r2SCAN gives InAlP2 in space group P-4m2 doped to 1.4×10²¹ cm⁻³ with C on the P sublattice (6.25% of sites) (ordered alloy, periodic array of neutral dopants, at the undoped r2SCAN lattice, site symmetry mm2) (remark: not checked against measurements) an interatomic distance from C averaged over its first nearest neighbors (1NN) of 2.127 Å, a min. NN distance of C of 2.012 Å, a longest C nearest-neighbor bond length of 2.242 Å, a displacement of the C atom from its ideal lattice site of 0.04 Å and a mean nearest-neighbour distance at the substitution site in the pristine host of 2.463 Å.